r2SCAN meta-GGA gives SnC7 in Pmm2 (at 2 GPa) a density of states within about 0.2 eV of the Fermi level of 0.077 states/eV per atom.

DFT (PBE) gives orthorhombic PtCoGeSi in Pmc21 (under uniaxial strain of -4.5% in the [100] direction) a density of states within about 0.2 eV of the Fermi level of 0.310 states/eV per atom, an energy relative to the unstrained cell of 8.943 meV/atom and a uniaxial stress, positive in tension of -4.025 GPa.

MS2 predicts that rhombohedral Nb2CN in R-3m ((10-10)-plane biaxial strain: +1.5%) has a density of states within about 0.2 eV of the Fermi level of 0.304 states/eV per atom and a mean Fermi velocity of 7.341 10⁵ m/s.

GFN1-xTB (tight binding) predicts that rhombohedral Si5C3Ge2 in R3m (remark: doubtful: it relaxed to a cell whose proportions differ from the given one's by over 8%) has a density of states within about 0.2 eV of the Fermi level of 0.116 states/eV per atom.